At the r2SCAN meta-GGA level, a largely disordered Zn₃Mo electrode on alumina, with 4.5 O/nm² at the interface (remark: a learned potential made the glass) shows a workfunction of the detached gate metal of 4.628 eV.

At the r²SCAN+rVV10 with HSE06 band edges level, La₄Ti₃O₁₂(101̄4) [R3̄]/titanium dioxide (112) [I4₁/amd] shows a VBO (La₄Ti₃O₁₂ relative to TiO₂) of 0.06 eV and a CBO (La₄Ti₃O₁₂ relative to TiO₂) of 0.96 eV.

According to r²SCAN+rVV10, F-43m GaP(110) on P-4m2 AlInP2(112) [zincblende (110)], fit 2 has a work of separation of 1.99 J/m2, a d_min across the interface of 2.37 angstrom and an interface dipole Δ of 0.18 eV.

At the r²SCAN with HSE06 band edges level, a CdTa electrode on silica (remark: a learned potential made the glass; doubtful) shows a Schottky barrier to the valence band of 5.561 eV.

At the r²SCAN+rVV10 level, the TiIr₃(100) [Pm3̄m]/terbium oxytelluride (102) [I4/mmm] interface (remark: this method failed a lab check: work of separation) shows a work of separation of 1.93 J/m2.

At the r2SCAN meta-GGA level, a crystalline NbOs electrode on hafnium oxide, with 7 O/nm² at the interface (remark: a learned potential made the glass) shows a workfunction of the detached gate metal of 5.090 eV and an unrelaxed interfacial separation energy per unit area of 3.079 J/m2.

According to r²SCAN+rVV10, the zirconium monogermanide (110) [Pnma]/InGaSb₂(100) [P4̄m2] [zincblende (110)] interface has a minimum atom–atom distance between film and substrate of 2.66 angstrom and an interface dipole Δ of -0.37 eV.

At the dielectric-dependent PBE0 level, a La₀.₈Al₀.₂O₁.₂₉N₀.₁₄/gallium nitride stack (remark: a learned potential made the glass) shows a computed insulator band gap of 4.173 eV.